Computed values

r²SCAN+rVV10 gives the reaction SiMe3(NHSiMe3) → hmds* + H* (by N-H scission, with the H going to the surface's N; SiMe3(NHSiMe3) = hexamethyldisilazane) on clean TiN(100) surface (simulation cell cross-section 1.16 nm²) a transition-state Bader charge of the reacting Ti atom of 1.89 e and a transition-state Bader charge of the reacting H atom of 0.45 e.